Relaxed structures from a DFT study of an ordered monolayer of the alkene C8H3F5 (Si-H* + R-CH=CH2 → Si-CH2CH2R*, R = pentafluorophenyl) on Si(111), with one H on each top Si atom

They can include metastable forms, forms that only their symmetry keeps from distorting, and reference structures, such as a clean host or a free molecule. Many lattices were held, and may come from another functional. Learned potentials proposed many of the starting structures, and made any amorphous part.

A slab (16 C, 10 F, 14 H and 24 Si atoms), relaxed in rev-vdW-DF2 with the first 12 atoms held:
64
Lattice="-3.8437 6.6574 0 -5.7655 -3.3287 0 0 0 36" pbc="T T F"
H -3.844 -2.219 1
H -5.766 1.11 1
H -1.922 1.11 1
H -3.844 4.438 1
Si -3.844 -2.219 2.496
Si -5.766 1.11 2.496
Si -1.922 1.11 2.496
Si -3.844 4.438 2.496
Si -3.844 0 3.28
Si 0 0 3.28
Si -5.766 3.329 3.28
Si -1.922 3.329 3.28
Si -7.686 0.004 5.637
Si -3.848 -0.001 5.639
Si -5.762 3.328 5.638
Si -3.846 6.653 5.639
Si -5.77 -1.114 6.433
Si -1.928 -1.111 6.433
Si -7.681 2.225 6.436
Si -3.836 2.222 6.435
Si -5.764 -1.127 8.791
Si -1.936 -1.099 8.791
Si -7.67 2.239 8.796
Si -3.817 2.223 8.795
Si -5.743 1.103 9.534
Si -3.838 4.46 9.533
Si -3.845 -2.208 9.613
Si -1.913 1.103 9.614
H -5.71 1.088 11.041
H -3.835 4.496 11.041
C -4.01 -2.221 11.524
C -2.005 0.965 11.525
H -2.987 0.507 11.744
H -8.733 3.805 11.743
H -4.27 -1.204 11.869
H -1.246 0.24 11.869
H -6.343 2.92 11.91
H -2.595 3.022 11.92
H -6.638 -0.611 12.168
H -5.772 4.572 12.168
C -1.874 2.285 12.308
C -6.637 3.906 12.304
F -4.456 1.835 13.39
F -8.316 1.886 13.37
C -2.127 2.106 13.783
C -6.915 3.763 13.779
F -5.587 -0.975 14.337
C -3.414 1.875 14.271
C -7.757 2.758 14.258
F -5.54 5.624 14.349
C -6.874 -1.187 14.734
C -6.368 4.613 14.738
C -3.69 1.69 15.621
C -8.044 2.592 15.609
F -4.958 1.487 16.044
F -3.084 4.917 16.025
C -1.344 1.96 16.096
C -6.634 4.482 16.1
C -2.645 1.734 16.544
C -7.476 3.462 16.54
F -6.091 -1.333 16.979
F -6.087 5.334 16.991
F -7.733 3.31 17.849
F -2.892 1.565 17.853

A slab (16 C, 10 F, 14 H and 24 Si atoms), relaxed in rev-vdW-DF2 with the first 12 atoms held:
64
Lattice="7.6873 0 0 3.8437 6.6574 0 0 0 36" pbc="T T F"
H 1.922 1.11 1
H 5.766 1.11 1
H 3.844 4.438 1
H 7.687 4.438 1
Si 1.922 1.11 2.496
Si 5.766 1.11 2.496
Si 3.844 4.438 2.496
Si 7.687 4.438 2.496
Si 0 0 3.28
Si 3.844 0 3.28
Si 1.922 3.329 3.28
Si 5.766 3.329 3.28
Si 3.849 0.006 5.641
Si 1.928 3.333 5.641
Si 5.76 3.325 5.631
Si 11.524 6.652 5.632
Si 7.687 2.218 6.401
Si 5.766 5.548 6.401
Si 3.844 2.222 6.455
Si 9.607 5.549 6.455
Si 7.674 2.212 8.744
Si 5.753 5.542 8.743
Si 3.853 2.221 8.827
Si 9.616 5.549 8.827
Si 1.902 1.099 9.523
Si 7.666 4.425 9.524
Si 5.784 1.119 9.607
Si 3.863 4.449 9.603
H 1.831 1.051 11.028
H 7.597 4.372 11.03
C 5.908 1.224 11.519
C 3.998 4.561 11.512
H 3.987 0.217 11.794
H 6.962 1.069 11.806
H 5.676 2.263 11.814
H 2.079 3.565 11.825
H 5.056 4.411 11.789
H 3.765 5.6 11.806
H 3.472 2.541 12.108
H 9.224 5.862 12.115
C 4.989 0.228 12.253
C 3.091 3.567 12.26
F 2.432 0.295 13.528
F 8.257 3.656 13.595
C 4.805 0.484 13.733
C 2.947 3.818 13.744
F 7.151 0.635 14.15
F 5.306 3.946 14.104
C 3.529 0.497 14.309
C 9.375 3.843 14.35
C 5.872 0.692 14.611
C 4.039 4.013 14.597
C 3.314 0.721 15.667
C 9.194 4.065 15.714
C 5.695 0.931 15.972
C 3.897 4.247 15.962
F 2.062 0.743 16.168
F 7.955 4.098 16.244
C 4.405 0.946 16.505
C 2.62 4.275 16.526
F 4.982 4.421 16.742
F 6.759 1.123 16.775
F 4.214 1.183 17.814
F 10.151 4.507 17.841

A slab (16 C, 10 F, 14 H and 24 Si atoms), relaxed in rev-vdW-DF2 with the first 12 atoms held:
64
Lattice="-3.8437 6.6574 0 -5.7655 -3.3287 0 0 0 36" pbc="T T F"
H -3.844 -2.219 1
H -5.766 1.11 1
H -1.922 1.11 1
H -3.844 4.438 1
Si -3.844 -2.219 2.496
Si -5.766 1.11 2.496
Si -1.922 1.11 2.496
Si -3.844 4.438 2.496
Si -3.844 0 3.28
Si 0 0 3.28
Si -5.766 3.329 3.28
Si -1.922 3.329 3.28
Si -3.843 0.007 5.635
Si -9.603 3.325 5.636
Si -5.773 3.326 5.641
Si -1.928 3.323 5.641
Si -5.759 -1.108 6.419
Si -1.917 -1.106 6.42
Si -7.689 2.208 6.448
Si -3.853 2.223 6.448
Si -5.743 -1.1 8.771
Si -1.902 -1.095 8.772
Si -7.678 2.191 8.814
Si -3.864 2.243 8.815
Si -1.913 1.136 9.525
Si -7.661 4.434 9.525
Si -5.757 1.092 9.625
Si -3.855 4.457 9.627
H -1.883 1.149 11.03
H -7.635 4.454 11.031
C -5.907 0.999 11.538
C -4.012 4.38 11.54
H -6.669 0.222 11.749
H -5.064 4.105 11.75
H -4.078 -0.158 11.862
H -0.266 -0.114 11.855
H -6.33 1.954 11.891
H -3.393 3.54 11.898
C -4.616 0.686 12.32
H -3.934 1.551 12.27
H -8.32 2.494 12.267
C -3.644 5.66 12.317
F -3.826 -1.791 13.559
F -1.545 0.934 13.551
C -4.862 0.352 13.774
C -4.057 5.619 13.771
F -5.882 2.466 14.191
F -2.737 3.68 14.198
C -4.468 -0.866 14.331
C -1.071 -0.085 14.324
C -5.489 1.243 14.648
C -3.603 4.632 14.649
C -4.682 -1.192 15.668
C -1.468 -0.107 15.66
C -5.74 0.946 15.984
C -3.994 4.564 15.983
F -4.244 -2.371 16.165
F -2.27 0.864 16.152
C -5.334 -0.284 16.501
C -4.859 5.53 16.495
F -6.366 1.84 16.776
F -3.538 3.574 16.778
F -5.553 -0.587 17.792
F -5.243 5.489 17.782

A slab (16 C, 10 F, 16 H and 30 Si atoms), relaxed in rev-vdW-DF2 with the first 15 atoms held:
72
Lattice="-7.6874 6.6574 0 -5.7655 -3.3287 0 0 0 36" pbc="T T F"
H -3.844 -2.219 1
H -9.609 1.11 1
H -5.766 1.11 1
H -1.922 1.11 1
H -7.687 4.438 1
Si -3.844 -2.219 2.496
Si -9.609 1.11 2.496
Si -5.766 1.11 2.496
Si -1.922 1.11 2.496
Si -7.687 4.438 2.496
Si -7.687 0 3.28
Si -3.844 0 3.28
Si 0 0 3.28
Si -9.609 3.329 3.28
Si -5.766 3.329 3.28
Si -7.699 0.006 5.643
Si -3.837 0.003 5.636
Si -0.003 -0.001 5.635
Si -9.606 3.332 5.635
Si -5.766 3.321 5.637
Si -5.765 -1.102 6.403
Si -11.526 2.216 6.407
Si -7.69 2.226 6.447
Si -9.606 5.546 6.443
Si -3.849 2.215 6.453
Si -5.764 -1.093 8.747
Si -11.533 2.208 8.752
Si -7.688 2.23 8.813
Si -3.863 2.203 8.823
Si -9.594 5.536 8.808
Si -1.899 1.115 9.536
Si -11.546 4.428 9.515
Si -9.616 1.108 9.558
Si -5.793 1.095 9.611
Si -7.662 4.452 9.61
H -3.924 -2.262 11.022
H -1.813 1.146 11.038
H -9.649 1.106 11.07
C -5.911 1.023 11.527
C -7.517 4.651 11.512
H -7.424 5.74 11.687
H -4.062 -0.098 11.82
H -6.611 0.207 11.79
H -6.562 4.208 11.848
H -6.371 1.957 11.892
H -9.644 4.486 11.942
H -3.886 1.655 11.981
C -4.551 0.806 12.214
H -8.743 2.996 12.248
C -8.692 4.092 12.336
F -1.551 0.047 13.299
F -4.416 -1.69 13.643
C -4.642 0.684 13.712
C -8.601 4.465 13.794
F -4.859 3.04 13.942
C -8.877 5.766 14.22
C -4.555 -0.543 14.369
C -4.77 1.811 14.525
F -7.96 2.268 14.453
C -8.248 3.555 14.79
C -1.139 -0.505 15.554
C -4.563 -0.654 15.758
F -1.442 0.764 15.91
C -4.794 1.741 15.914
C -8.188 3.904 16.139
F -4.417 -1.86 16.35
C -4.689 0.496 16.536
C -8.478 5.212 16.524
F -4.902 2.861 16.655
F -7.86 2.987 17.07
F -8.432 5.565 17.821
F -4.693 0.406 17.877

A slab (16 C, 10 F, 16 H and 30 Si atoms), relaxed in rev-vdW-DF2 with the first 15 atoms held:
72
Lattice="-7.6874 6.6574 0 -5.7655 -3.3287 0 0 0 36" pbc="T T F"
H -3.844 -2.219 1
H -9.609 1.11 1
H -5.766 1.11 1
H -1.922 1.11 1
H -7.687 4.438 1
Si -3.844 -2.219 2.496
Si -9.609 1.11 2.496
Si -5.766 1.11 2.496
Si -1.922 1.11 2.496
Si -7.687 4.438 2.496
Si -7.687 0 3.28
Si -3.844 0 3.28
Si 0 0 3.28
Si -9.609 3.329 3.28
Si -5.766 3.329 3.28
Si -7.686 -0.004 5.636
Si -3.85 0 5.638
Si -0.002 0 5.636
Si -9.614 3.323 5.636
Si -5.759 3.331 5.636
Si -5.767 -1.112 6.442
Si -1.925 -1.112 6.415
Si -11.538 2.218 6.44
Si -7.68 2.219 6.413
Si -3.839 2.219 6.439
Si -5.78 -1.118 8.805
Si -11.548 2.22 8.804
Si -7.672 2.234 8.761
Si -3.829 2.221 8.802
Si -9.607 5.546 8.764
Si -9.594 1.133 9.529
Si -5.759 1.113 9.547
Si -3.84 -2.213 9.562
Si -1.927 1.088 9.599
Si -7.704 4.433 9.586
H -9.559 1.192 11.033
H -5.752 1.122 11.057
H -11.512 4.443 11.073
C -1.889 0.981 11.512
C -7.853 4.37 11.496
H -8.561 3.553 11.731
H -7.498 -0.191 11.818
H -2.548 0.157 11.844
H -0.855 0.696 11.78
H -8.335 5.299 11.842
H -6.044 3.231 11.955
H -5.84 4.991 12.065
H -3.341 2.473 12.151
C -8.029 -1.052 12.256
C -6.538 4.165 12.273
F -5.38 -0.79 13.204
F -7.663 1.903 13.545
C -7.677 -1.13 13.718
C -6.797 4.104 13.756
C -6.352 -0.997 14.138
F -11.741 2.984 14.12
C -7.379 2.977 14.334
F -4.181 1.903 14.381
C -6.539 5.175 14.613
C -2.864 2.007 14.717
C -5.977 -1.044 15.477
C -7.7 2.9 15.685
F -4.687 -0.887 15.836
C -6.844 5.134 15.973
C -2.528 1.95 16.068
F -8.273 1.787 16.194
C -6.96 -1.239 16.45
C -7.433 3.99 16.512
F -12.35 2.865 16.766
F -3.484 1.797 17.007
F -6.623 -1.274 17.752
F -7.75 3.943 17.818

A slab (16 C, 10 F, 16 H and 30 Si atoms), relaxed in rev-vdW-DF2 with the first 15 atoms held:
72
Lattice="-7.6874 6.6574 0 -5.7655 -3.3287 0 0 0 36" pbc="T T F"
H -3.844 -2.219 1
H -9.609 1.11 1
H -5.766 1.11 1
H -1.922 1.11 1
H -7.687 4.438 1
Si -3.844 -2.219 2.496
Si -9.609 1.11 2.496
Si -5.766 1.11 2.496
Si -1.922 1.11 2.496
Si -7.687 4.438 2.496
Si -7.687 0 3.28
Si -3.844 0 3.28
Si 0 0 3.28
Si -9.609 3.329 3.28
Si -5.766 3.329 3.28
Si -7.688 -0.01 5.637
Si -3.849 0.004 5.645
Si 0 0.001 5.635
Si -9.612 3.331 5.635
Si -5.761 3.328 5.633
Si -5.766 -1.116 6.445
Si -1.921 -1.105 6.43
Si -11.532 2.218 6.424
Si -7.685 2.214 6.402
Si -3.845 2.224 6.451
Si -7.694 2.198 8.746
Si -5.778 -1.133 8.81
Si -1.918 -1.107 8.787
Si -11.525 2.204 8.779
Si -3.842 2.223 8.819
Si -11.517 4.427 9.548
Si -7.685 4.412 9.524
Si -9.603 1.125 9.593
Si -5.778 1.097 9.553
Si -1.935 1.095 9.613
H -7.684 4.364 11.031
H -5.825 1.097 11.063
H -11.463 4.434 11.058
C -2.008 1.182 11.524
C -9.521 1.377 11.491
H -9.816 2.429 11.666
H -5.723 -2.843 11.839
H -7.665 -1.076 11.78
H -8.462 1.307 11.791
H -3.02 0.877 11.851
H -5.654 3.735 11.978
H -8.888 5.946 12.245
C -0.953 0.359 12.294
H -4.234 2.741 12.301
C -4.622 3.773 12.359
F -5.214 -0.724 13.161
C -6.646 -2.536 13.735
C -10.438 0.868 13.809
F -7.06 4.268 13.807
F -8.061 0.803 14.02
C -5.907 -1.414 14.113
F -2.332 -0.953 14.45
C -5.881 4.438 14.468
C -9.282 1.051 14.573
C -1.6 0.154 14.746
C -5.876 -0.935 15.418
F -5.172 0.175 15.728
C -5.945 4.843 15.8
C -9.306 1.474 15.899
C -1.593 0.602 16.065
C -6.612 -1.597 16.402
F -7.139 5.044 16.398
C -10.533 1.706 16.52
F -8.156 1.642 16.583
F -2.281 -0.058 17.017
F -6.603 -1.148 17.67
F -10.58 2.1 17.804

A slab (8 C, 5 F, 9 H and 18 Si atoms), relaxed in rev-vdW-DF2 with the first 9 atoms held:
40
Lattice="-5.7655 3.3287 0 -5.7655 -3.3287 0 0 0 36" pbc="T T F"
H -3.844 -2.219 1
H -5.766 1.11 1
H -1.922 1.11 1
Si -3.844 -2.219 2.496
Si -5.766 1.11 2.496
Si -1.922 1.11 2.496
Si -7.687 0 3.28
Si -3.844 0 3.28
Si 0 0 3.28
Si -5.768 -3.325 5.639
Si -7.684 0.005 5.632
Si -3.842 -0.004 5.639
Si -9.606 -1.107 6.41
Si -5.769 -1.105 6.437
Si -7.686 2.217 6.441
Si -5.78 -1.101 8.799
Si -7.686 2.204 8.805
Si -3.855 2.212 8.757
Si -3.862 -2.229 9.547
Si -5.753 1.114 9.593
Si -1.938 1.102 9.55
H -3.893 -2.238 11.058
H -1.957 1.094 11.06
C -5.553 1.242 11.489
H -5.456 2.321 11.719
H -4.579 0.786 11.75
H -7.643 1.049 12.095
H -6.717 -0.46 12.213
C -6.662 0.629 12.366
F -1.788 -0.339 13.688
C -6.386 0.919 13.818
F -5.144 -1.095 14.076
C -6.804 2.112 14.411
C -5.603 0.072 14.604
C -6.472 2.457 15.717
C -5.253 0.382 15.916
F -1.127 0.295 16.248
C -5.689 1.584 16.475
F -4.492 -0.463 16.642
F -5.357 1.902 17.739

A slab (8 C, 5 F, 9 H and 18 Si atoms), relaxed in rev-vdW-DF2 with the first 9 atoms held:
40
Lattice="-5.7655 3.3287 0 -5.7655 -3.3287 0 0 0 36" pbc="T T F"
H -3.844 -2.219 1
H -5.766 1.11 1
H -1.922 1.11 1
Si -3.844 -2.219 2.496
Si -5.766 1.11 2.496
Si -1.922 1.11 2.496
Si -7.687 0 3.28
Si -3.844 0 3.28
Si 0 0 3.28
Si -5.768 -3.321 5.639
Si -7.683 -0.003 5.633
Si -3.849 -0.003 5.637
Si -9.609 -1.108 6.414
Si -7.688 2.215 6.418
Si -5.768 -1.105 6.456
Si -5.77 -1.104 8.828
Si -7.681 2.195 8.768
Si -3.852 2.208 8.763
Si -1.939 1.083 9.542
Si -9.604 1.095 9.553
Si -5.758 1.124 9.599
H -1.984 1.039 11.052
H -9.582 1.087 11.062
C -5.702 1.324 11.505
H -6.226 2.271 11.736
H -4.651 1.472 11.81
H -7.32 -0.087 11.936
H -5.694 -0.728 12.235
C -6.324 0.175 12.325
F -8.843 0.655 13.634
C -6.462 0.555 13.777
F -4.104 0.49 14.085
C -7.703 0.818 14.361
C -5.343 0.739 14.592
C -7.835 1.253 15.678
C -5.435 1.181 15.908
F -3.291 -1.835 16.201
C -6.693 1.442 16.455
F -4.325 1.363 16.652
F -6.803 1.871 17.725

A slab (8 C, 5 F, 9 H and 18 Si atoms), relaxed in rev-vdW-DF2 with the first 9 atoms held:
40
Lattice="-5.7655 3.3287 0 -5.7655 -3.3287 0 0 0 36" pbc="T T F"
H -3.844 -2.219 1
H -5.766 1.11 1
H -1.922 1.11 1
Si -3.844 -2.219 2.496
Si -5.766 1.11 2.496
Si -1.922 1.11 2.496
Si -7.687 0 3.28
Si -3.844 0 3.28
Si 0 0 3.28
Si -7.69 0.007 5.638
Si -3.838 -0.003 5.634
Si -5.769 3.324 5.636
Si -5.765 -1.11 6.409
Si -3.844 2.215 6.421
Si -1.922 -1.106 6.457
Si -5.779 -1.122 8.756
Si -1.927 -1.102 8.829
Si -3.841 2.201 8.774
Si -9.63 1.091 9.544
Si -7.687 -2.199 9.601
Si -5.76 1.09 9.551
H -9.674 1.057 11.052
H -5.718 1.058 11.063
C -7.585 -2.046 11.514
H -6.541 -1.779 11.754
H -8.208 -1.189 11.832
H -1.682 -0.857 11.906
H -3.297 -0.182 12.184
C -2.221 0.02 12.302
F -11.105 -0.102 13.311
C -1.896 0.158 13.767
C -0.573 0.115 14.213
F -4.183 0.43 14.38
C -2.872 0.38 14.739
C -5.987 -3.037 15.547
F -10.458 0.253 15.929
C -2.559 0.555 16.087
C -1.225 0.512 16.493
F -3.532 0.758 16.996
F -6.672 -2.65 17.789
